{"formula": "Fe in place of Ti at the 180° domain wall on (100) in tetragonal PbTiO3", "case": "with a and b clamped to SrTiO3, charge -1, defect at (0.5, 0.5, 0.5) of the non-polar parent's cell, one defect per 65 Å² of wall", "xc": "r2SCAN+rVV10", "minimum Fe bond length at the lowest-energy domain-wall site [angstrom]": 1.90, "Bader charge on Fe at the lowest-energy domain-wall site [e]": 1.85, "magnetic moment of Fe (at its best place at the wall) [μB]": 4.04, "minimum bond length at Fe in the domain where the defect is lowest in energy [angstrom]": 1.85, "Bader charge on Fe in the energetically favored domain [e]": 1.84, "magnetic moment of Fe (in its preferred domain) [μB]": 4.04}
{"formula": "benzaldehyde adsorbed on bare TiN(100)", "case": "adsorbed without dissociation, 0.86/nm²", "xc": "r2SCAN+rVV10", "Q_Bader(adsorbate), net [e]": -1.15, "ΔΦ_ads [eV]": 0.57}
{"formula": "gas-phase negative ion formation via e⁻ + InI₂ → InI + I⁻", "xc": "PBE0-D3(BJ)//ωB97X-D3(BJ)", "remark": "not checked against measurements", "thermochemical threshold E_th(0 K) [eV]": -1.85}
{"formula": "subsurface interstitial O under the Pd(100) surface", "case": "1.6 O atoms/nm², most stable site up to 2.15 Å deep", "xc": "BEEF-vdW on rescaled rev-vdW-DF2 geometries", "remark": "the same calculation in rev-vdW-DF2 missed its lab check on pure metals", "oxygen absorption energy from H₂O gas with release of H₂ gas (positive = endothermic) [eV]": 2.31, "energy relative to adsorbed O [eV]": 1.03}
{"formula": "Si₃N₄/GaN structure with polar interfaces", "case": "N atom (bonded to 3 Si at 1.69 to 2.14 Å; 2.7 Å from the defect's centre; 3.4 Å into the amorphous Si3N4 from the interface at the Ga face (0001) of GaN) at an N vacancy (charge -1; 3.7 Å into the amorphous Si3N4 from the interface at the Ga face (0001) of GaN) in a stack", "xc": "PBEsol ΔSCF on HSE06 geometries", "remark": "atoms' shifts narrowly missed their lab check; one small model of the interface; includes a wider rearrangement of the stack; atoms move off their sites; includes this model's interface dipole", "core-hole relaxation part of the N 1s chemical shift with respect to the mean line inside the defect-free GaN [eV]": 0.40}
{"formula": "bare (110)-oriented surface of rutile-structured SnO₂", "case": "surface Sn atom (bonded to 5 O; 1.6 Å below the surface's top heavy atom; one of 6 alike)", "xc": "HSE06 ΔSCF on r2SCAN+rVV10 geometries", "remark": "its lab check passed, but had no case like this; its calibration, in a metal, may not carry over; less sure, as electrons probably drifted into a level that the hole pulls down", "Sn 3d5/2 core-electron binding energy (CEBE) relative to vacuum after calibration to a single measured line [eV]": 494.12}
{"formula": "HfO₂/GaAs(110) interface", "case": "O atom (bonded to 4 Hf at 2.15 to 2.33 Å; 1.8 Å into the amorphous HfO2 from the interface) in a stack", "xc": "PBEsol ΔSCF on HSE06 geometries", "remark": "atoms' shifts narrowly missed their lab check; one small model of the interface", "ΔE_B(O 1s) referenced to the average line position inside the a-HfO₂ layer [eV]": 0.04, "initial-state (IS) term of the O 1s core-level shift (CLS) with the mean line inside the amorphous HfO₂ taken as zero [eV]": 0.26, "final-state contribution to the O 1s core-level shift relative to the mean line inside the amorphous HfO₂ [eV]": -0.22}
{"formula": "H loss from SiH₃F* to give SiH₂F* and H* on Si-terminated C49-TiSi₂(021) (a axis shortest, b axis longest)", "xc": "rev-vdW-DF2", "remark": "not checked against measurements", "energy of reaction with all species adsorbed separately [eV]": -0.93}
{"formula": "the reaction N2H4* → 2 NH2* on Mo(321)", "xc": "rev-vdW-DF2", "remark": "this method missed its lab check", "activation barrier relative to the adsorbed reactant [eV]": 0.15, "energy of the activated complex relative to the reactant in the gas phase [eV]": -1.72}
{"formula": "B–Hf pair (neutral atoms, isolated)", "case": "classical trajectories on the repulsive branch of the lowest potential curve found, at the stated c.m. energy", "xc": "scalar-relativistic CCSD(T)", "remark": "not checked against measurements; less sure, as one determinant describes the pair poorly", "momentum-transport cross section for collisions at 100 eV [Å²]": 2.48, "momentum-transport cross section for collisions at 300 eV [Å²]": 1.45, "momentum-transport cross section for collisions at 1000 eV [Å²]": 0.698, "momentum-transport cross section for collisions at 3000 eV [Å²]": 0.318}
{"formula": "HfZrO4", "sg": "Pc", "case": "Sb on Hf's site, polar orthorhombic phase, Hf and Zr in alternate (001) planes, charge -1, atom: O with 2 Zr at 2.12 to 2.16 Å, 1 Hf at 2.20 Å and 1 Sb at 2.32 Å, 2.3 Å from the defect", "xc": "DFT (r2SCAN)", "ground-state q_Bader(O) [e]": -1.32, "O Bader charge variation ΔQ with respect to the perfect lattice [e]": 0.02}
{"formula": "RuAl", "sg": "Pm-3m", "case": "cleavage on the (111) plane, cut between atomic planes 0.86 Å apart, with Ru outermost on one side and Al on the other", "xc": "r2SCAN+rVV10 on r2SCAN geometries", "remark": "not checked against measurements; r2SCAN probably overstates the clean faces' magnetism", "relaxed work of separation W_sep in the 1×1 surface cell (both surfaces combined) [J m-2]": 6.55, "unrelaxed work of separation (both surfaces combined) [J m-2]": 6.87, "ideal cleavage strength (rigid separation, estimated at the opening where the r2SCAN stress peaks) [GPa]": 37.7}